[HSE] LuMn2Sn2 in I4/mmm, -4.5% biaxial strain in the (100) plane (remark: not the ground state): DOS within ~0.2 eV of EF = 0.526 states/eV per atom, largest single-site spin moment (m_max) = 4.292 Bohr magnetons, energy relative to the unstrained structure = 30.87 meV per atom, mean in-plane stress (negative in compression) = -4.984 GPa
[r²SCAN] Pb2CaNP in P4/mmm, on the lattice of Pb2CaNAs: DOS within ~0.2 eV of EF = 0.357 states/eV per atom
[SOGGA] RuPd5 in C2/m, +0.8% uniaxial strain along [100]: DOS within ~0.2 eV of EF = 1.588 states/eV per atom, energy relative to the unstrained structure = 0.673 meV per atom, uniaxial stress σ (positive in tension) = 1.918 GPa
[optB88-vdW] PbSiP2 in P3m1, -4.5% biaxial strain in the (0001) plane: DOS within ~0.2 eV of EF = 0.175 states/eV per atom, ⟨vF⟩ = 3.235 10⁵ m/s, energy relative to the unstrained structure = 45.55 meV per atom, mean in-plane stress (negative in compression) = -6.151 GPa
[DFT-LDA] PdTaF6 in C2/m: DOS within ~0.2 eV of EF = 0.845 states/eV per atom
[r²SCAN] NbIr2Al3 in P4/mmm: DOS within ~0.2 eV of EF = 0.215 states/eV per atom, modulus of rigidity (Hill average) = 117.4 GPa, polycrystalline Young's modulus (Hill) = 296.0 GPa, C11 = 396.9 GPa, C12 = 113.4 GPa, C13 = 141.3 GPa
[r2SCAN+SOC] TiCoPtCu in Pmmm, at 6 GPa: DOS within ~0.2 eV of EF = 0.237 states/eV per atom, ⟨vF⟩ = 3.548 10⁵ m/s
[r²SCAN] Fe5PtCoNi3 in P4mm, +1.6% biaxial strain in the (001) plane: DOS within ~0.2 eV of EF = 0.642 states/eV per atom, spin polarization around the Fermi energy = -61.93 %, largest single-site spin moment (m_max) = 3.199 Bohr magnetons
[WC] Mo4NiGaC2 in P-6m2, on the lattice of V4NiGaC2: DOS within ~0.2 eV of EF = 0.846 states/eV per atom
[PBEsol+SOC] Au4MnTe4 in I-42m: DOS within ~0.2 eV of EF = 0.439 states/eV per atom, largest single-site spin moment (m_max) = 3.966 Bohr magnetons, maximum absolute site-resolved orbital moment m_orb = 0.019 Bohr magnetons
[r²SCAN] Cs2RbNbOF5 in I4mm, +1% biaxial strain in the (100) plane: DOS within ~0.2 eV of EF = 0.553 states/eV per atom, energy relative to the unstrained structure = 0.426 meV per atom, mean in-plane stress (negative in compression) = 0.516 GPa
[GGA-PBEsol] TaPtCoZn in F-43m (remark: not the ground state): DOS within ~0.2 eV of EF = 0.775 states/eV per atom, ⟨vF⟩ = 2.527 10⁵ m/s, spin polarization around the Fermi energy = -19.92 %, C11 = 177.4 GPa, C12 = 240.8 GPa, C44 = 104.0 GPa
[r²SCAN] La3B2C2O2 in C2/m: DOS within ~0.2 eV of EF = 0.192 states/eV per atom
[HSE] LaSc4Ga5 in P4/mmm: DOS within ~0.2 eV of EF = 0.310 states/eV per atom
[rev-vdW-DF2] Ti2VSe6 in C2/m: DOS within ~0.2 eV of EF = 0.589 states/eV per atom, spin polarization around the Fermi energy = 35.82 %, largest single-site spin moment (m_max) = 0.568 Bohr magnetons
[vdW-DF3-opt2] AuPSe2 in Pm: DOS within ~0.2 eV of EF = 0.129 states/eV per atom
[HSE] Hf2PtSi2 in C2/m: DOS within ~0.2 eV of EF = 0.317 states/eV per atom
[PBEsol+SOC] LaZn4Ga2 in Cmmm, at 5 GPa: DOS within ~0.2 eV of EF = 0.302 states/eV per atom
[SCAN+rVV10] Al4Ni3Ag in P-4m2: DOS within ~0.2 eV of EF = 0.331 states/eV per atom
[HSE] CdZn4Te5 in R-3m (remark: doubtful): DOS within ~0.2 eV of EF = 0.319 states/eV per atom
[GGA-PBEsol] AgLa2O3H in Immm: DOS within ~0.2 eV of EF = 0.106 states/eV per atom
[GGA-PBEsol] NbAg3 in Fm-3m: DOS within ~0.2 eV of EF = 0.434 states/eV per atom, ⟨vF⟩ = 3.977 10⁵ m/s, modulus of rigidity (Hill average) = 38.55 GPa, polycrystalline Young's modulus (Hill) = 106.5 GPa, C11 = 160.4 GPa, C12 = 145.5 GPa
[DFT-LDA] W3CoNi4 in P4/mmm: DOS within ~0.2 eV of EF = 1.109 states/eV per atom, spin polarization around the Fermi energy = -40.50 %, largest single-site spin moment (m_max) = 1.671 Bohr magnetons
[r2SCAN+rVV10] TiSe2 in R-3m, +2.4% biaxial strain in the (0001) plane (remark: doubtful: the average over energy may be far from the value at the Fermi level itself, and can even change the other way): DOS within ~0.2 eV of EF = 0.182 states/eV per atom
[rVV10] CrFe5Tl2 in I4/mmm: DOS within ~0.2 eV of EF = 0.878 states/eV per atom, spin polarization around the Fermi energy = 3.63 %, largest single-site spin moment (m_max) = 2.343 Bohr magnetons
[rMS-RPBEl] Pt3Se4Te2 in Cm, at 3 GPa: DOS within ~0.2 eV of EF = 0.313 states/eV per atom
[vdW-DF] TiW2Mn in P4/nmm, +2.4% biaxial strain in the (001) plane: DOS within ~0.2 eV of EF = 0.603 states/eV per atom
[revTPSS] Ni3Au2Zn3 in P-4m2, +0.75% uniaxial strain along [001]: DOS within ~0.2 eV of EF = 0.380 states/eV per atom, energy relative to the unstrained structure = 0.013 meV per atom, uniaxial stress σ (positive in tension) = 0.808 GPa
[GGA-PBEsol] Pd3Ir in P63/mmc: DOS within ~0.2 eV of EF = 1.800 states/eV per atom
[AM05] Pb2HgSTe2 in I4/mmm: DOS within ~0.2 eV of EF = 0.058 states/eV per atom
[GGA-PBEsol] MnFe2Al4 in R-3m: DOS within ~0.2 eV of EF = 0.459 states/eV per atom, spin polarization around the Fermi energy = -11.72 %, largest single-site spin moment (m_max) = 2.793 Bohr magnetons, magnetocrystalline anisotropy energy (positive for an easy axis) = 0.044 meV per atom, K_MCA (> 0 for an easy axis) = 0.541 MJ/m³, orbital moment of the most magnetic element = 0.021 Bohr magnetons
[MS0] ScPdCu3Ni in R3m, +1% biaxial strain in the (0001) plane: DOS within ~0.2 eV of EF = 0.429 states/eV per atom